Simulation summary

r2SCAN run on substitutional magnesium on the indium site with additional hydrogen in the vicinity of the amorphous Al2O3/bixbyite In2O3(001) interface, 3.8 Å inside the bixbyite In2O3 layer, measured from interface 1 (remark: one site in one model; one charge is only metastable; the passivant doesn't stay bonded at the defect; the same calculation in HSE06 missed its lab check) finished: ε(+2/0) relative to the valence band maximum of bixbyite In2O3 = -0.14 eV